DFT (r2SCAN) predicts that GaOsNbMg in F4̄3m has an energy above the hull (EAH) of 10 meV atom⁻¹, a cohesive energy of 5.04 eV/atom, a calculated density of 10.15 g/cm3 and an E_form (SOC) of -0.261 eV/atom. r2SCAN+SOC gives C₁₆H₁₀CrO₆S in P2₁/m a magnitude of the valence-band spin splitting of 0.00 meV, a spin-splitting parameter α of the valence band of 0.00 eV Å, a spin splitting of the conduction band of 0.00 meV and a CB spin-splitting coefficient α of 0.00 eV Å.